the Bethe-Salpeter equation (on r2SCAN's bands, from G0W0's gap) predicts that trigonal HfGe2O6 in #162 (gap: G0W0) has a calculated first bright exciton energy (based on the G0W0 gap) of 6.05 eV.

the Bethe-Salpeter equation (on r2SCAN's bands, from G0W0's gap) predicts that triclinic C3H8ON2F in #1 has a calculated first bright exciton energy (based on the G0W0 gap) of 7.29 eV.

the Bethe-Salpeter equation (on r2SCAN's bands, from G0W0's gap) predicts that tetragonal Zn2TiO4 has a calculated first bright exciton energy (based on the G0W0 gap) of 4.23 eV.

the Bethe-Salpeter equation (on r2SCAN's bands, from G0W0's gap) gives wolframite InNbO4 a calculated first bright exciton energy (based on the G0W0 gap) of 4.55 eV.